Simulation summary

* CdSnSb₂ (space group R3m), uniaxial strain ε = +0.75% along [11̄00]: GGA-PBEsol average lateral strain -0.292 %